Within r2SCAN, Rh2TeO6 (P42/mnm) is found to have a calculated VBM–CBM gap of 0.08 eV. Within r2SCAN+rVV10, trigonal TiNb5 (P-3m1, trigonal) is found to have a calculated VBM–CBM gap of 0.00 eV. Within r2SCAN+rVV10, orthorhombic CuCl2 (Pnma, orthorhombic) is found to have a calculated VBM–CBM gap of 0.85 eV. Within PBEsol, monoclinic CaMg5Ta2O2N6 (Pc, monoclinic) is found to have a calculated VBM–CBM gap of 1.71 eV. orthorhombic NbSI3 (Pna2_1, orthorhombic) was studied in HSE06, where its calculated VBM–CBM gap equals 1.77 eV. monoclinic RbAl3GeSb2 (C2/c, monoclinic) was studied in HSE06, where its calculated VBM–CBM gap equals 0.33 eV. Within r2SCAN, Hf2BAs (P63/mmc) is found to have a calculated VBM–CBM gap of 0.00 eV. Within HSE06, orthorhombic GdCuO3 (Pbcm, orthorhombic) is found to have a calculated VBM–CBM gap of 2.45 eV. Within r2SCAN, orthorhombic LaNb3O8 (Pmma, orthorhombic) is found to have a calculated VBM–CBM gap of 0.00 eV. rhombohedral NH4Cl (R3m, rhombohedral) was studied in HSE06, where its calculated VBM–CBM gap equals 6.33 eV. In the lab, In4Se3 (Pnnm) shows a band gap of 0.65 eV (approximate). orthorhombic In4Se3 (Pnma, orthorhombic) was studied in HSE06, where its calculated VBM–CBM gap equals 1.27 eV. In the lab, SrTa2O6 (phase not stated) shows a band gap of 4.4 eV (powder). Within HSE06, SrTa2O6 (Amm2) is found to have a calculated VBM–CBM gap of 4.01 eV.